First-principles data

Calculations on an O atom (bonded to 4 Zn; 3.62 Å from the defect) at an O vacancy (charge +2; the missing O was bonded to 1 In and 2 Ga; nearest metals In at 2.5 Å, Ga at 2.6 Å, Ga at 2.8 Å, Zn at 3.3 Å and Zn at 3.3 Å) in low-density amorphous InGaZnO<sub>4</sub> (4.75 g/cm³) with LAK on r2SCAN geometries (remark: such values missed their lab check; a learned potential made the glass) yield a ¹⁷O C_Q of 2.60 MHz.
With r2SCAN, we obtain for an O atom (bonded to 3 Ga; 3.59 Å from the defect) at interstitial H (charge +1; as a hydroxyl; nearest metals Ga at 2.6 Å, Zn at 2.6 Å, Ga at 2.6 Å, Ga at 2.9 Å and Ga at 3.3 Å) in amorphous indium gallium zinc oxide with an atomic ratio of In:Ga:Zn = 2:3:1 (remark: such values missed their lab check; a learned potential made the glass) a ¹⁷O C_Q of 5.40 MHz and an electric-field-gradient (EFG) asymmetry η of 0.18.
Calculations on an O atom (bonded to 2 Ga and 1 Zn; 2.79 Å from the defect) at an O vacancy holding two H (charge 0; as two H on metals; the missing O was bonded to 1 Ga and 3 Zn; nearest metals Zn at 2.0 Å, Zn at 2.1 Å, Ga at 2.6 Å, Zn at 2.8 Å and Zn at 3.3 Å) in amorphous indium gallium zinc oxide with an atomic ratio of In:Ga:Zn = 1:3:6 with HSE06 on r2SCAN geometries (remark: such values missed their lab check; a learned potential made the glass) yield a ¹⁷O C_Q of 5.47 MHz.
Calculations on an O atom (bonded to 2 In and 1 Zn; 2.77 Å from the defect) at an O vacancy holding two H (charge +2; as one H on metal and a hydroxyl; the missing O was bonded to 4 In; nearest metals In at 2.0 Å, In at 2.1 Å, In at 2.4 Å, In at 2.6 Å and In at 3.5 Å) in a-In-Zn-O (cation ratio In:Zn = 1:1) with LAK on r2SCAN geometries (remark: such values missed their lab check; a learned potential made the glass) yield a ¹⁷O C_Q of 4.37 MHz.
Calculations on an O atom (bonded to 1 Ga and 2 Zn; to 2 Ga and 2 Zn without the defect; 2.99 Å from the defect) at interstitial H (charge -1; as H on metal; nearest metals Zn at 1.6 Å, Zn at 1.6 Å, Zn at 2.6 Å, Zn at 2.8 Å and Zn at 3.5 Å) in a-Ga-Zn-O (cation ratio Ga:Zn = 1:2) with r2SCAN (remark: such values missed their lab check; a learned potential made the glass; usually not the lowest form at this charge; includes a lasting rearrangement of the glass; the sign means little, as η is near 1) yield a ¹⁷O C_Q of 1.93 MHz and an electric-field-gradient (EFG) asymmetry η of 0.96.
Calculations on an O atom (bonded to 3 In; 3.03 Å from the defect) at an O vacancy (charge +2; the missing O was bonded to 1 In and 2 Ga; nearest metals Ga at 2.1 Å, In at 2.4 Å, Ga at 2.6 Å, In at 3.3 Å and In at 3.3 Å) in amorphous In-Ga oxide (In:Ga = 2:1) with LAK on r2SCAN geometries (remark: such values missed their lab check; a learned potential made the glass) yield a ¹⁷O C_Q of 2.29 MHz.
With HSE06 on r2SCAN geometries, we obtain for an O atom (bonded to 1 In, 1 Ga and 1 Zn; 2.75 Å from the defect) at interstitial H (charge +1; as a hydroxyl; nearest metals Zn at 2.5 Å, Zn at 2.6 Å, In at 2.6 Å, In at 2.6 Å and In at 2.8 Å) in amorphous indium gallium zinc oxide with an atomic ratio of In:Ga:Zn = 5:1:6 (remark: such values missed their lab check; a learned potential made the glass) a ¹⁷O C_Q of 4.25 MHz.
With HSE06 on r2SCAN geometries, we obtain for an O atom (bonded to 1 In and 2 Zn at 1.89 to 2.12 Å) in amorphous indium gallium zinc oxide with an atomic ratio of In:Ga:Zn = 2:2:1 (defect-free, quenched sample 2) (remark: such values missed their lab check; a learned potential made the glass) a ¹⁷O C_Q of 4.86 MHz.
Calculations on an O atom (bonded to 3 Ga and 1 Zn; to 2 Ga and 1 Zn without the defect; 2.76 Å from the defect) at interstitial H (charge -1; as H on metal; nearest metals Zn at 1.7 Å, Zn at 1.7 Å, Zn at 2.4 Å, Zn at 3.1 Å and In at 3.1 Å) in amorphous indium gallium zinc oxide with an atomic ratio of In:Ga:Zn = 1:3:2 with LAK on r2SCAN geometries (remark: such values missed their lab check; a learned potential made the glass; usually not the lowest form at this charge) yield a ¹⁷O C_Q of 2.84 MHz.
With HSE06 on r2SCAN geometries, we obtain for an O atom (bonded to 3 In at 2.05 to 2.11 Å) in amorphous indium gallium zinc oxide with an atomic ratio of In:Ga:Zn = 4:1:1 (defect-free, quenched sample 3) (remark: such values missed their lab check; a learned potential made the glass) a ¹⁷O C_Q of 5.03 MHz.
Calculations on an O atom (bonded to 2 In and 2 Zn; 2.78 Å from the defect) at an O vacancy (charge 0; the missing O was bonded to 1 In and 2 Zn; nearest metals In at 1.2 Å, Zn at 2.3 Å, Zn at 2.4 Å, In at 3.0 Å and Zn at 3.1 Å) in amorphous indium gallium zinc oxide with an atomic ratio of In:Ga:Zn = 2:1:3 with LAK on r2SCAN geometries (remark: such values missed their lab check; a learned potential made the glass; includes a lasting rearrangement of the glass) yield a ¹⁷O C_Q of 2.98 MHz.
With HSE06 on r2SCAN geometries, we obtain for an O atom (bonded to 2 In and 1 Zn; to 2 In, 1 Ga and 1 Zn without the defect; 3.93 Å from the defect) at an O vacancy holding one H (charge -1; as H on metal; the missing O was bonded to 3 Ga; nearest metals Ga at 1.8 Å, Ga at 2.0 Å, Ga at 2.3 Å, In at 2.8 Å and Ga at 2.9 Å) in amorphous In-Ga-Zn oxide (In:Ga:Zn = 1:4:1) (remark: such values missed their lab check; a learned potential made the glass; metals trap two of the electrons, and in HSE06 such forms are almost never as stable as charge +1; includes a lasting rearrangement of the glass) a ¹⁷O C_Q of 5.23 MHz.
Calculations on an O atom (bonded to 3 Ga; 2.79 Å from the defect) at an O vacancy (charge +2; the missing O was bonded to 4 Ga; nearest metals Ga at 2.1 Å, Ga at 2.1 Å, Ga at 2.1 Å, Ga at 2.2 Å and Ga at 3.3 Å) in a-In-Ga-O (cation ratio In:Ga = 1:2) with r2SCAN (remark: such values missed their lab check; a learned potential made the glass) yield a ¹⁷O C_Q of 6.98 MHz and an electric-field-gradient (EFG) asymmetry η of 0.46.
With r2SCAN, we obtain for an O atom (bonded to 1 In and 3 Zn at 1.96 to 2.13 Å) in a-In-Zn-O (cation ratio In:Zn = 1:3) (defect-free, quenched sample 1) (remark: such values missed their lab check; a learned potential made the glass) a ¹⁷O C_Q of -3.52 MHz and an electric-field-gradient (EFG) asymmetry η of 0.23.
With LAK on r2SCAN geometries, we obtain for an O atom (bonded to 2 In and 1 Ga at 1.82 to 2.15 Å) in amorphous In-Ga oxide (In:Ga = 3:1) (defect-free, quenched sample 1) (remark: such values missed their lab check; a learned potential made the glass; the sign means little, as η is near 1) a ¹⁷O C_Q of -4.04 MHz.
With r2SCAN, we obtain for an O atom (bonded to 3 In; 2.63 Å from the defect) at interstitial H (charge -1; as H on metal; nearest metals In at 1.9 Å, In at 2.1 Å, In at 3.0 Å, Zn at 3.3 Å and Ga at 3.6 Å) in amorphous indium gallium zinc oxide with an atomic ratio of In:Ga:Zn = 4:2:3 (remark: such values missed their lab check; a learned potential made the glass; usually not the lowest form at this charge) a ¹⁷O C_Q of 4.56 MHz and an electric-field-gradient (EFG) asymmetry η of 0.25.
Calculations on an O atom (of a hydroxyl; neighbours Ga at 2.10 Å (which has 5 O), Ga at 2.10 Å (3 O), Ga at 2.13 Å (5 O); H at 1.010 Å; 1.01 Å from the defect) at interstitial H (charge -1; as a hydroxyl; nearest metals Ga at 2.4 Å, Ga at 2.4 Å, Ga at 2.5 Å, Ga at 2.5 Å and Ga at 2.6 Å) in a-Ga-Zn-O (cation ratio Ga:Zn = 2:1) with LAK on r2SCAN geometries (remark: such values missed their lab check; a learned potential made the glass; metals trap two of the electrons, and in HSE06 such forms are almost never as stable as charge +1) yield a ¹⁷O C_Q of -3.19 MHz and an electric-field-gradient (EFG) asymmetry η of 0.57.
Calculations on an O atom (bonded to 1 In and 2 Zn; 3.08 Å from the defect) at an O vacancy (charge 0; the missing O was bonded to 3 In; nearest metals In at 1.8 Å, In at 1.9 Å, In at 2.5 Å, In at 3.2 Å and Zn at 3.5 Å) in amorphous indium gallium zinc oxide with an atomic ratio of In:Ga:Zn = 2:1:2 with r2SCAN (remark: such values missed their lab check; a learned potential made the glass) yield a ¹⁷O C_Q of 4.78 MHz and an electric-field-gradient (EFG) asymmetry η of 0.28.
With HSE06 on r2SCAN geometries, we obtain for an O atom (bonded to 1 Ga and 2 Zn at 1.83 to 2.00 Å) in a-Ga-Zn-O (cation ratio Ga:Zn = 1:5) (defect-free, quenched sample 2) (remark: such values missed their lab check; a learned potential made the glass) a ¹⁷O C_Q of 5.08 MHz.
Calculations on an O atom (bonded to 3 In; to 4 In without the defect; 3.29 Å from the defect) at an O vacancy (charge +2; the missing O was bonded to 3 In; nearest metals In at 2.1 Å, In at 2.5 Å, In at 3.3 Å, In at 3.4 Å and In at 3.5 Å) in amorphous form of In<sub>2</sub>O<sub>3</sub> with r2SCAN (remark: such values missed their lab check; a learned potential made the glass; includes a lasting rearrangement of the glass) yield a ¹⁷O C_Q of -4.48 MHz and an electric-field-gradient (EFG) asymmetry η of 0.60.
With HSE06 on r2SCAN geometries, we obtain for an O atom (bonded to 3 In and 1 Zn; 2.81 Å from the defect) at an O vacancy holding two H (charge +2; as one H on metal and a hydroxyl; the missing O was bonded to 2 In and 2 Zn; nearest metals Zn at 1.9 Å, In at 2.2 Å, In at 2.2 Å, Zn at 2.6 Å and Zn at 3.5 Å) in amorphous indium gallium zinc oxide with an atomic ratio of In:Ga:Zn = 2:1:1 (remark: such values missed their lab check; a learned potential made the glass) a ¹⁷O C_Q of -1.20 MHz.
With HSE06 on r2SCAN geometries, we obtain for an O atom (bonded to 1 Ga and 3 Zn; 3.49 Å from the defect) at interstitial H (charge -1; as H on metal; nearest metals Zn at 1.7 Å, In at 2.0 Å, Ga at 2.9 Å, Zn at 2.9 Å and Zn at 3.2 Å) in amorphous indium gallium zinc oxide with an atomic ratio of In:Ga:Zn = 3:1:2 (remark: such values missed their lab check; a learned potential made the glass; usually not the lowest form at this charge; the sign means little, as η is near 1) a ¹⁷O C_Q of -3.45 MHz.
With r2SCAN, we obtain for an O atom (bonded to 3 Ga; 2.64 Å from the defect) at an O vacancy holding one H (charge +1; as H on metal; the missing O was bonded to 3 Ga; nearest metals Ga at 1.7 Å, Ga at 2.5 Å, Ga at 2.6 Å, Ga at 3.6 Å and Ga at 3.6 Å) in amorphous Ga2O3 (remark: such values missed their lab check; a learned potential made the glass; includes a lasting rearrangement of the glass) a ¹⁷O C_Q of 6.34 MHz and an electric-field-gradient (EFG) asymmetry η of 0.18.
Calculations on an O atom (bonded to 3 In and 1 Zn; 2.91 Å from the defect) at an O vacancy (charge 0; the missing O was bonded to 3 In and 1 Zn; nearest metals In at 1.8 Å, Zn at 2.4 Å, In at 2.6 Å, In at 2.7 Å and In at 3.0 Å) in amorphous In-Zn oxide (In:Zn = 5:1) with HSE06 on r2SCAN geometries (remark: such values missed their lab check; a learned potential made the glass; it may ionize in a larger cell) yield a ¹⁷O C_Q of 1.25 MHz.